Computed values

With HSE06 on r²SCAN+rVV10 geometries, we obtain for a free-standing (011) film of 4 cation layers cut from monoclinic (P21/c) HfO2 (bare) (remark: not checked against measurements) a surface formation energy (mean of both faces) of 1.5 J/m², an energy with respect to the bulk monoclinic (P21/c) phase of 893.4 meV per cation and an absolute value of the vacuum-level discontinuity across the film of 0.00 eV.